{"compound": "I/Ge(100)-(2×1) with I-Ge-Ge-I dimers", "system": "etch step (*Ge)2(*GeI)GeI + HI(g) → (*Ge)2GeI2 + *GeHI (HI breaking the Ge-Ge dimer bond), 1.28 nm² cell", "method": "r2SCAN+rVV10", "Ge-I distance at the transition state (a bond that the reaction forms) [Å]": 3.12, "Ge-H distance at the transition state (a bond that the reaction forms) [Å]": 1.78, "iodine–hydrogen separation in the transition state for the bond that breaks [Å]": 1.90, "TS bond distance of the Ge–Ge bond cleaved in the reaction [Å]": 2.99, "lower bound on the wavenumber of the unstable (imaginary) mode at the TS [cm^-1]": 632}